First-principles data

Calculations on an O vacancy near the interface of HfO2 on Si(001) (2.7 Å into the amorphous HfO2 from interface 1, the upper (001) face of Si against HfO2, total charge 0, reaction: the O vacancy + H2 → 2 H on its cations) with HISS (remark: one path at one site in one model; the H2 is bound to the site; a doubtful saddle; no saddle lies above both ends; not checked against measurements) yield a transition-state energy relative to the isolated neutral site and gas-phase H2 of 0.65 eV.